DFT results

Crystal & Space group & Theory & DOS at the Fermi level [per eV per atom] \\
\hline
intermetallic MoNi$_{15}$Al$_{4}$ & P4/mmm, No. 123 & r2SCAN meta-GGA & 0.48 \\
PaCuSi & P63/mmc & r2SCAN meta-GGA & 0.42 \\
Tl$_{3}$BiPu$_{3}$Se$_{8}$ (thallium bismuth plutonium selenide) & R-3m, No. 166 & r2SCAN+rVV10 & 0.74 \\
Pd$_{2}$AgAs (palladium silver arsenide) & P4/mmm, No. 123 & r2SCAN meta-GGA & 0.34 \\
Rb2K3US6 & C2/m & r2SCAN+rVV10 & 0.64 \\
Sr$_{8}$PtAu$_{2}$N (strontium platinum gold nitride) & P2/m, No. 10 & r2SCAN meta-GGA & 0.49 \\
intermetallic Pd$_{8}$PtAu$_{3}$ & P-1, No. 2 & r2SCAN meta-GGA & 1.14 \\
La4Ni2N & C2/m & r2SCAN meta-GGA & 0.83 \\
intermetallic SrPd$_{2}$CuGa$_{4}$ & R-3m, No. 166 & r2SCAN meta-GGA & 0.34 \\
As$_{3}$Co$_{6}$MgP & Amm2, No. 38 & r2SCAN meta-GGA & 0.34 \\
intermetallic Ca$_{4}$YAg$_{5}$ & P4/mmm, No. 123 & r2SCAN meta-GGA & 0.79 \\
Ba$_{2}$BiEu$_{2}$OSb & I4mm, No. 107 & r2SCAN+rVV10 & 0.081 \\
YV2Al20 & Fd-3m & r2SCAN meta-GGA & 0.35 \\
Y$_{4}$Sn$_{2}$Sb (yttrium tin antimonide) & I-42d, No. 122 & r2SCAN meta-GGA & 0.60 \\
GeS$_{3}$Se$_{2}$Y$_{6}$ & C2/m, No. 12 & r2SCAN meta-GGA & 0.36 \\
V2PdC & P63/mmc & r2SCAN meta-GGA & 0.75 \\
Y2Cu4InGa3 & P-4m2 & r2SCAN meta-GGA & 0.42 \\
FeS$_{4}$Yb$_{2}$ thiospinel & - & r2SCAN meta-GGA & 1.01 \\
Fe$_{3}$GeTe$_{2}$ & P6$_{3}$/mmc, No. 194 & r2SCAN+rVV10 & 0.38 \\
intermetallic CeAuBi$_{2}$ & P4/nmm, No. 129 & r2SCAN+rVV10 & 0.46 \\
Au2AgAl & P4/mmm & r2SCAN meta-GGA & 0.25 \\
tI32-BaGe$_{3}$ & - & r2SCAN meta-GGA & 0.39 \\
intermetallic Y$_{2}$TiPd$_{3}$Ga$_{4}$ & P-4m2, No. 115 & r2SCAN meta-GGA & 0.62 \\
intermetallic Ag$_{2}$Ga$_{3}$Al$_{6}$ & R-3m, No. 166 & r2SCAN meta-GGA & 0.36 \\